Simulation summary

PBE predicts that hexagonal cadmium sulfide [P6_3mc] (using the CdSe cell parameters) has a C33 of 57.47 GPa, a C44 of 16.43 GPa, a Poisson's ratio (Voigt–Reuss–Hill average) of 0.227, a polycrystalline longitudinal sound velocity of 3.584 km/s, a S-wave velocity of the polycrystalline material of 2.129 km/s and a θD from the mean sound velocity of 226.9 K. Experiment gives unstrained CdS (P63mc) a C33 of 93.6 GPa, a Poisson's ratio of 0.38 and a transverse speed of sound of 1.8 km/s (300 K). Experiment gives unstrained CdS (hexagonal, P63mc) a C44 of 15.04 GPa (single crystal, constant electric field). Experiment gives unstrained CdS (hexagonal, point group 6mm, P63mc) a longitudinal speed of sound of 4500 m/s, or 4.5 km/s (single crystal, extensional mode). Experiment gives unstrained CdS (wurtzite, P63mc) a Debye temperature of 215 K (calorimetric, low-temperature limit). PET-OMat-S (machine-learned potential) predicts that orthorhombic Mn-Fe-Ni compound MnFe2Ni3 [Pmmm] has a volume per atom of 11.4 Å3/atom. PET-OMat-S (machine-learned potential) predicts that tetragonal lanthanum manganese aluminum oxide La2MnAlO6 [P4/mmm] (remark: without LO-TO splitting) has a highest phonon wavenumber at q = 0 (without LO–TO splitting) of 679 cm⁻¹. PW91 predicts that cubic vanadium silicide VSi3 [Pm-3n] has a net spin moment of 0.32 Bohr magnetons per atom. LDA gives orthorhombic AlIn2As2Sb [Imm2] (under uniaxial strain of -1% in the [001] direction) (remark: doubtful: the gap is so narrow that the bands may be crossed or inverted) a theoretical band gap Eg of 0.08 eV. MACE-MPA-0 (machine-learned potential) predicts that Sr2ZnWO6 [P21/c] (-1% biaxial strain in the (001) plane) has a strain energy of 1.309 meV atom⁻¹ and a ⟨σ∥⟩ (tension positive) of -1.630 GPa. PET-OMat-S (machine-learned potential) predicts that CrGa4 [C2/m] (remark: doubtful: it relaxed to a cell whose proportions differ from the given one's by over 8%) has a Hill-averaged shear modulus GH of 29.37 GPa, a Young's modulus E in the Hill approximation of 80.56 GPa, a Poisson's ratio (Voigt–Reuss–Hill average) of 0.371, a polycrystalline longitudinal sound velocity of 4.454 km/s, a S-wave velocity of the polycrystalline material of 2.015 km/s and a θD from the mean sound velocity of 273.1 K. PET-OMat-S (machine-learned potential) predicts that PtCuTe2 [P4/mmm] has a bulk elastic modulus of 91 GPa. PBE+D3(BJ) gives monoclinic LiAsBr4 [C2/m] a formation energy per atom of -1.01 eV per atom. LDA predicts that Fe3Co [Cmmm] (-0.75% uniaxial strain along [001]) has a maximum distance from Co to its first-shell neighbors of 2.386 Å and a ⟨ε⊥⟩ of 0.207 %. PBE gives Sr2HfSnO6 [Fm-3m] a formation energy per atom of -2.75 eV per atom. PBEsol predicts that tetragonal lanthanum copper oxysulfide [P4/nmm] (+1% biaxial strain parallel to (001)) has an εs of 21.8. PBEsol predicts that monoclinic Cd2SSe [Cm] (remark: doubtful: it includes the strain energy of another functional's geometry) has a relative energy vs. the Cm ordering with 44% heteroatomic pairs of 1.270 meV atom⁻¹. PBE predicts that FeSi-type ruthenium monosilicide [P2_13] has a lowest optical phonon frequency at Γ (imaginary shown as negative) of 157.8 cm⁻¹. rev-vdW-DF2 predicts that rhombohedral hafnium titanium vanadium nitride HfTi2V2N5 [R3m] has a theoretical band gap Eg of 0.00 eV. PBEsol predicts that tetragonal strontium magnesium titanium oxide SrMgTi2O6 [P4mm] has a theoretical band gap Eg of 2.16 eV. PBE predicts that hexagonal lutetium aluminum carbide LuAl3C3 [P6_3/mmc] (remark: doubtful: it includes the strain energy of another functional's geometry) has a formation energy per atom of -0.36 eV per atom. r²SCAN+rVV10 gives Fe2CoNi5 [P4/mmm] a net spin moment of 1.39 Bohr magnetons per atom. PBEsol gives TiTa [Cmmm] (remark: doubtful: it includes the strain energy of another functional's geometry) a formation energy per atom of 0.07 eV per atom. PBE gives rhombohedral Zn4CdS4Se [R3m] (shear strain of +6.75% between the [1-100] and [0001] directions) a hole conductivity effective mass (directional harmonic mean) of 0.425 m₀, a strain energy of 6.935 meV atom⁻¹ and a stress in shear of 1.493 GPa. HSE06 gives monoclinic tantalum bismuth sulfide TaBiS5 [Pm] (remark: doubtful: the gap is so narrow that the bands may be crossed or inverted) a theoretical direct band gap of 0.112 eV. revPBE+SOC gives cubic indium [Im-3m] a density of states within about 0.2 eV of the Fermi energy of 0.471 states/eV per atom and an average Fermi velocity of 14.40 10⁵ m/s. PBE+D3(BJ) gives WS2 [P63/mmc] (+4.5% biaxial strain in the (0001) plane) a strain energy of 60.40 meV atom⁻¹ and a ⟨σ∥⟩ (tension positive) of 11.59 GPa. PBE gives suredaite (SnPbS3) a volume per atom of 25.2 Å3/atom. PBEsol predicts that tetragonal Zr-Ti-Pd-Sn compound ZrTiPd2Sn2 [P-4m2] (P = 2 GPa) has a cell parameter a of 4.379 Å, a unit-cell parameter c of 6.194 Å, a ρ_calc of 8.241 g/cm³, an average nearest-neighbor distance of 2.673 Å, a minimum first-shell coordination distance d_min of Zr of 2.708 Å and a maximum distance from Zr to its first-shell neighbors of 2.708 Å. r2SCAN predicts that orthorhombic titanium monosilicide [Cmmm] has a volume per atom of 14.4 Å3/atom. PBE predicts that monoclinic LaAu3GeAl [P2/m] has a mean Ge-site bond distance (CN = 8) of 2.843 Å. LDA+SOC gives cubic Ca3AsSb [Pm-3m] a volume per atom of 30.8 Å3/atom. PBEsol gives LaSiGeTaO8 [I-4m2] (-1.5% biaxial strain in the (100) plane) (remark: doubtful) a strain energy of 8.500 meV atom⁻¹. GFN1-xTB (tight binding) predicts that monoclinic GeSi2N4 [P2_1/m] (under uniaxial strain of +2% in the [010] direction) has a hole conductivity effective mass (directional harmonic mean) of 2.085 m₀, a strain energy of 4.291 meV atom⁻¹ and a σ (uniaxial, tension positive) of 5.785 GPa. PBE predicts that cubic vanadium aluminum phosphide V6AlP [Pm-3] has a density of states within about 0.2 eV of the Fermi energy of 1.371 states/eV per atom. r2SCAN gives TaVO5 [P21/m] (on the lattice of TaNbO5) a theoretical direct band gap of 1.620 eV.